[r2SCAN] Sc3ZrN4 (Cmmm), temperature: 1800, phases: crystal: volume of the crystal at 1800 K, by ab initio dynamics = 12.18 Å³ per atom